Q: What does PBEsol + Boltzmann transport with a constant mean free path give for Ni₇Lu₃B₂ in P6₃/mmc (r2SCAN structure) (remark: the same calculation in r2SCAN missed its lab check)?
A: The apparent carrier conc. n_Hall at 295 K (from magnitude of avg. R_H) is 1.89 ×10²² cm⁻³ and the μ_H(295 K) per nm of mean free path is 1.79 cm²/Vs.

Q: What does r2SCAN-D4/SMD//B3LYP-D4 give for the aqueous cleavage of the Si-O bond of SiF3-OSi(OSiH3)3 (a cluster model of SiO2) by water (3 further explicit waters, in pure water, associative path) (remark: this method missed its lab check; the change with temperature is unreliable)?
A: The base-10 logarithm of the per-bond Eyring rate (s⁻¹) in neat water at 80 °C is 7.5 and the base-10 logarithm of the per-bond Eyring rate (s⁻¹) in neat water at 160 °C is 6.7.

Task: estimate the HSE06 (partly with r2SCAN force constants) + T-matrix and Boltzmann transport result for an oxygen-for-arsenic substitution (O_As) in zinc-blende aluminum arsenide (charge -1, O relaxed off the site, no free-carrier scattering, 1e20 defects/cm³) (remark: the same calculation in r2SCAN missed its lab check on dopants that give free carriers; the defect's scattering is probably a little low).
Answer: relative decrease in lattice thermal conductivity κ_L at room temperature 70 % and 300 K thermal resistivity rise due to defects 24 m K/kW

Task: estimate the HSE06 ΔSCF on r2SCAN+rVV10 geometries result for an O atom (in CH3O; bonded to C, and to Si of the surface) of reacted HCHO (turned into CH3O (with H from the slab, on Si)) on H-terminated Si(100)-(2×1) (one H per dimer atom) (coverage 0.85 per nm²) (remark: other products may be lower).
Answer: O 1s binding energy (referenced to the vacuum level of the adsorbate-free surface, calibrated to one measured line) 536.33 eV